Calculated properties

crystal, system, theory, remark, mean phonon-defect scattering rate from the mass change alone (2 THz) [ns⁻¹], mean phonon-defect scattering rate from the mass change alone (3 THz) [ns⁻¹], mean phonon-defect scattering rate from the mass change alone (4 THz) [ns⁻¹], mean phonon-defect scattering rate from the mass change alone (6 THz) [ns⁻¹], mean phonon-defect scattering rate from the mass change alone (8 THz) [ns⁻¹], mean phonon-defect scattering rate from the mass change alone (12 THz) [ns⁻¹]
4H-silicon carbide, "substitutional Ta on the C site, polytype 4H, site C(k), defect charge +1, Ta off-site after relaxation, defect density 1e20 cm^-3, scattering by free carriers excluded", HSE06 (partly with r2SCAN force constants) + T-matrix and Boltzmann transport, "the same calculation in r2SCAN missed its lab check on dopants that give free carriers; from a small supercell, whose images affect the defect strongly", 4.1, 49, 660, 150, 64, 80